Calculated properties

crystal  space group  case  functional  remark  result
C substitutional at the Se site of freestanding single-layer 1T-HfSe2  -  -  dielectric-dependent range-separated hybrid r²SCAN  such values missed their lab check  transition level above valence band (+2/+1) 0.24 eV; transition level below conduction band (+2/+1) 1.81 eV; transition level relative to the vacuum level (+2/+1) -6.25 eV
orthorhombic Ni2Si  Pnma  silicon self-interstitial  DFT-r2SCAN  this method missed its lab check on diffusion in compounds; its lowest form is Si on Ni's site plus Ni interstitial  migration barrier (along a) 0.95 eV; activation energy of diffusion, formation plus migration (along a, stoichiometric crystal at 300 °C) 5.22 eV; migration barrier counted from the lowest metastable state on its path (along a) 0.40 eV; migration barrier (along b) 0.85 eV; activation energy of diffusion, formation plus migration (along b, stoichiometric crystal at 300 °C) 5.12 eV; saddle-point energy relative to the unreconstructed defect (along b) 0.30 eV
aqueous cleavage of the Ge-N bond of Ge(OH)3-NHGeH3 (a cluster model of germanium oxynitride) by HF  -  plus 3 explicit H2O, etchant conc. 1 M, proceeding associatively  B3LYP-D4/C-PCM  this method missed its lab check  Gibbs energy rise at 25 °C (between the two points that set ωB97M-V's barrier) 44.6 kJ/mol
substitutional H on an O site in amorphous indium zinc oxide (In/Zn = 1/3)  -  -  HISS  a learned potential made the glass; not checked against measurements  standard deviation over sites of the reaction energy per H of filling the vacancy from H2 gas (charge 0 when empty and +1 when filled, Fermi level at the conduction band minimum) 0.32 eV; standard deviation over sites of the reaction energy per H of filling the vacancy from H2 gas (charge +2 when empty and +1 when filled, Fermi level at the conduction band minimum) 0.38 eV
Ca-for-Hf substitution at the (010)-plane 180° ferroelectric domain wall in o-phase (Pca2_1) Hf0.5Zr0.5O2  -  wall propagation by O passage through the cation plane, tetragonal mode flipped with zero polar-layer shift (local Pbca stacking), (001)-layered cations, defect charge -2, located at (0, 0, 0) of the nonpolar prototype cell, areal defect density 1/(53 Å²)  LDA on r²SCAN+rVV10 geometries  not checked against measurements  barrier for the same area of wall without the defect 0.766 eV
clean ruthenium (0001) surface  -  reaction TaCl5 → TaCl4* + Cl*, 1.01 nm² slab cell, gas phase at 10 Pa  transition-state theory on r²SCAN+rVV10  this method missed its lab check on sticking probabilities  Arrhenius activation energy of the reaction from the adsorbed state (250 °C) 0.14 eV; log10 of the prefactor of the reaction from the adsorbed state in s⁻¹ (250 °C) 12.6; log10 of the rate constant of the reaction from the adsorbed state in s⁻¹ (250 °C) 11.3; log10 of the reverse rate constant in s⁻¹ (250 °C) 4.5; log10 of the reaction probability per collision (250 °C) 0.0
zinc-blende AlP  -  magnesium atom occupying an aluminum lattice site, each chemical potential set to the energy per atom of the pure element  rev-vdW-DF2 with HSE06 band edges  not checked against measurements  formation energy with Fermi level in mid gap 0.89 eV; most stable charge with Fermi level in mid gap -1 e
Ti on N's site in free-standing monolayer h-BN  -  -  r²SCAN+rVV10  the same atoms are lower as another defect; depends on the cell's size; not checked against measurements  formation energy when neutral (from hcp Ti and N2 gas) 10.04 eV
intermediate in the aqueous cleavage of the Ge-H bond of GeH(GeH3)2-H (a cluster model of germanium) by OH⁻  -  1 further explicit water, etchant at 1 mol/L, direct path with no adduct; at this point: with the bond broken and a new group on the center  ωB97M-V/SMD//B3LYP-D4  -  intrinsic atomic orbital charge on the central Ge 0.57 e; intrinsic atomic orbital charge on the leaving H -0.63 e; Ge-O Wiberg bond order (new bond) 0.77
amorphous Ta2O5 with 4.7 OH per 100 Å² of surface  -  reaction C2H3O2* + H2 → AcOH + H* at a full inhibitor layer of acetic acid (bound by AcOH + OH* → C2H3O2* + H2O; 3.9 per nm²), 1.27 nm² periodic slab model  ωB97M-V//r²SCAN+rVV10  r2SCAN+rVV10 missed its lab check on layers' densities and losses; one patch of a glass that a learned potential made; the reference surface relaxed to a lower form; the slab has a lower form  activation barrier (from the adsorbed state) 0.98 eV; transition-state energy (relative to the separated reactants) 0.87 eV; reaction energy (from the separated reactants to the adsorbed products) 0.80 eV; reaction energy (from the separated reactants to the separated products) 1.86 eV; desorption energy of the gaseous product 1.06 eV
amorphous InGaZnO4 (cooled at 3 K/ps)  -  Ga atom (bonded to 5 O; 2.93 Å from the defect) at an O vacancy holding one H (charge -1; as H on metal; the missing O was bonded to 2 Ga and 1 Zn; nearest metals Ga at 1.6 Å, Zn at 1.7 Å, Ga at 2.1 Å, Ga at 3.1 Å and Zn at 3.5 Å)  DFT-r2SCAN  not checked against measurements; a learned potential made the glass; it may ionize in a larger cell; metals trap two of the electrons, and in HSE06 such forms are almost never as stable as charge +1; without the cell's charged background, about 0.2 eV higher per unit of positive charge; with the core hole its sign may differ  initial-state Ga 1s binding-energy shift (relative to its element's mean in the defect-free film) 0.00 eV; initial-state Ga 1s binding-energy shift (relative to the same atom without the defect) 0.05 eV
amorphous TiO2 with 4.1 OH per 100 Å² of surface  -  reaction C5H13O3Si* + H2 → C5H14O3Si + H* at a full inhibitor layer of trimethoxy(propyl)silane (bound by Si(nPr)(OMe)3 + H* → SiC5H13O2* + CH4O; 2.0 per nm²), 1.46 nm² periodic slab model  optB88-vdW//r²SCAN+rVV10  r2SCAN+rVV10 missed its lab check on layers' densities and losses; one patch of a glass that a learned potential made  activation barrier (from the adsorbed state) 1.92 eV; transition-state energy (relative to the separated reactants) 1.81 eV; reaction energy (from the separated reactants to the adsorbed products) 1.63 eV; reaction energy (from the separated reactants to the separated products) 2.90 eV; desorption energy of the gaseous product 1.27 eV